Calculated properties

We ran DFT (PBEsol) on tetragonal Hf$_{5}$Mn$_{3}$ [P4/mmm, No. 123] and found that its density of states within about 0.2 eV of the Fermi level is 1.295 states/eV per atom.
We ran DFT-LDA on tetragonal Mg$_{4}$Sc$_{5}$Ni [P4/mmm, No. 123] (-1% uniaxial strain along [001]) and found that its density of states within about 0.2 eV of the Fermi level is 1.036 states/eV per atom, its energy relative to the unstrained cell is 0.229 meV/atom and its uniaxial stress, positive in tension is -0.286 GPa.
We ran DFT (PBEsol) on rhombohedral Ni$_{2}$AgAl$_{4}$ [R3m, No. 160] and found that its density of states within about 0.2 eV of the Fermi level is 0.441 states/eV per atom.
We ran r2SCAN+SOC on tetragonal Mo$_{2}$Mn [I4/mmm, No. 139] (remark: not the ground state) and found that its density of states within about 0.2 eV of the Fermi level is 1.046 states/eV per atom, its largest spin moment on one atom is 3.133 μB and its largest orbital moment on one atom, in size is 0.014 μB.
We ran DFT (PBEsol) on tetragonal Nb$_{2}$MnFeIr$_{2}$Al$_{2}$ [P-4m2, No. 115] and found that its density of states within about 0.2 eV of the Fermi level is 0.264 states/eV per atom, its spin polarisation near the Fermi level is 70.59 %, its largest spin moment on one atom is 1.196 μB, its magnetocrystalline anisotropy (positive for an easy axis) is -0.036 meV/atom, its magnetocrystalline anisotropy per volume (positive for an easy axis) is -0.415 MJ/m³ and its orbital moment of the most magnetic element is -0.010 μB.
We ran DFT-LDA on tetragonal Ga$_{3}$BiTe$_{2}$ [I4/mmm, No. 139] and found that its density of states within about 0.2 eV of the Fermi level is 0.380 states/eV per atom.
When monoclinic Ge$_{3}$Si$_{4}$C$_{3}$ [Cm, No. 8] (+0.5% biaxial strain in the (100) plane) is calculated with r2SCAN-L, the density of states within about 0.2 eV of the Fermi level is 0.086 states/eV per atom.
When orthorhombic NaEuAg$_{2}$Cu$_{2}$Ge$_{4}$ [C222, No. 21] is calculated with HSEsol, the density of states within about 0.2 eV of the Fermi level is 0.325 states/eV per atom and the largest spin moment on one atom is 6.904 μB.
We ran hybrid DFT (HSE06) on cubic Sc$_{4}$GeTe$_{3}$ [Pm-3m, No. 221] (remark: doubtful) and found that its density of states within about 0.2 eV of the Fermi level is 0.307 states/eV per atom.
When tetragonal Ge$_{2}$Si [I4/mmm, No. 139] is calculated with DFT (r2SCAN), the density of states within about 0.2 eV of the Fermi level is 0.412 states/eV per atom, the mean Fermi velocity is 12.44 10⁵ m/s, the elastic constant C11 is 58.87 GPa, the elastic constant C12 is 71.56 GPa, the elastic constant C13 is 60.65 GPa and the elastic constant C33 is 80.10 GPa.
We ran DFT (PBEsol) on tetragonal TaMnNi$_{2}$ [I4/mmm, No. 139] and found that its density of states within about 0.2 eV of the Fermi level is 0.711 states/eV per atom, its mean Fermi velocity is 3.380 10⁵ m/s, its spin polarisation near the Fermi level is -29.27 %, its largest spin moment on one atom is 2.025 μB, its magnetocrystalline anisotropy (positive for an easy axis) is -0.646 meV/atom and its magnetocrystalline anisotropy per volume (positive for an easy axis) is -8.478 MJ/m³.
When isoferroplatinum (FePt$_{3}$) (+0.8% biaxial strain in the (001) plane) is calculated with DFT-LDA (remark: not the ground state), the density of states within about 0.2 eV of the Fermi level is 1.289 states/eV per atom, the mean Fermi velocity is 2.974 10⁵ m/s, the spin polarisation near the Fermi level is -41.46 %, the largest spin moment on one atom is 2.998 μB, the orbital moment of the most magnetic element is 0.113 μB and the energy relative to the unstrained cell is 1.685 meV/atom. When unstrained FePt3 (Cu3Au type, Pm-3m) is measured, the ordered moment is 3.3 μB (for Fe, 0 K, saturation moment).
When Ruddlesden-Popper Sr$_{2}$MoO$_{4}$ (+2.4% shear strain between [110] and [001]) is calculated with r2SCAN+rVV10, the density of states within about 0.2 eV of the Fermi level is 0.337 states/eV per atom.
When rhombohedral Fe$_{4}$NiGa$_{2}$ [R-3m, No. 166] (-1.5% biaxial strain in the (0001) plane) is calculated with DFT (r2SCAN), the density of states within about 0.2 eV of the Fermi level is 0.464 states/eV per atom, the spin polarisation near the Fermi level is -19.38 %, the largest spin moment on one atom is 2.587 μB, the energy relative to the unstrained cell is 6.686 meV/atom and the mean in-plane stress, positive in tension is -5.754 GPa.
We ran DFT (r2SCAN) on D03 triiron aluminide (-0.75% uniaxial strain along [110]) (remark: doubtful: the cells may differ in a second way, such as a distortion that only some of them made, so their differences needn't come from the stated change) and found that its density of states within about 0.2 eV of the Fermi level is 0.609 states/eV per atom, its mean Fermi velocity is 3.982 10⁵ m/s, its spin polarisation near the Fermi level is -43.47 %, its largest spin moment on one atom is 2.656 μB, its orbital moment of the most magnetic element is 0.049 μB and its energy relative to the unstrained cell is -9.347 meV/atom. Experiment gives unstrained Fe3Al (D03, Fm-3m) an ordered moment of 2.14 μB (for Fe, the other Fe site, not Fe1).
We ran HSE03 on tetragonal Eu$_{3}$ScPt$_{4}$ [P4/mmm, No. 123] and found that its density of states within about 0.2 eV of the Fermi level is 0.388 states/eV per atom, its spin polarisation near the Fermi level is 28.38 % and its largest spin moment on one atom is 6.951 μB.
We ran WC on gamma''-NbNi$_{3}$ [I4/mmm, No. 139] (+1.5% biaxial strain in the (001) plane) and found that its density of states within about 0.2 eV of the Fermi level is 0.442 states/eV per atom and its mean Fermi velocity is 3.889 10⁵ m/s.
We ran DFT (r2SCAN) on tetragonal MnCo$_{3}$Pt$_{2}$Ni$_{2}$ [P-4m2, No. 115] (at 16 GPa) and found that its density of states within about 0.2 eV of the Fermi level is 0.541 states/eV per atom, its spin polarisation near the Fermi level is -49.40 % and its largest spin moment on one atom is 3.631 μB.
We ran WC on cubic Yb$_{3}$InC [Pm-3m, No. 221] (-1.5% uniaxial strain along [111]) (remark: doubtful: differences from other cells or methods may come from unequal k-meshes, smearings or other settings) and found that its density of states within about 0.2 eV of the Fermi level is 2.788 states/eV per atom.
We ran DFT (PBEsol) on Eu4GeSTe4 [I4mm] and found that its density of states within about 0.2 eV of the Fermi level is 1.366 states/eV per atom, its spin polarisation near the Fermi level is 92.90 % and its largest spin moment on one atom is 6.840 μB.
We ran DFT (r2SCAN) on orthorhombic PtPdCo$_{3}$ [Imm2, No. 44] and found that its density of states within about 0.2 eV of the Fermi level is 0.778 states/eV per atom, its spin polarisation near the Fermi level is -65.52 % and its largest spin moment on one atom is 2.042 μB.
When monoclinic PdNiCu$_{3}$ [C2/c, No. 15] is calculated with hybrid DFT (HSE06), the density of states within about 0.2 eV of the Fermi level is 0.352 states/eV per atom.
We ran BEEF-vdW on B19 WIr (+3.38% shear strain between [001] and [100]) and found that its density of states within about 0.2 eV of the Fermi level is 0.653 states/eV per atom, its mean Fermi velocity is 5.184 10⁵ m/s, its energy relative to the unstrained cell is 8.918 meV/atom and its shear stress is 5.544 GPa.
When WC [P63/mmc] (on the lattice of WN) is calculated with AM05, the density of states within about 0.2 eV of the Fermi level is 0.274 states/eV per atom.